First-principles data

At the r2SCAN level, Cr2Ni6Pt (C2/m) shows a C46 of 1.0 GPa.
According to r2SCAN, ScWN3 (P2_1/m) has a C46 of 20.4 GPa.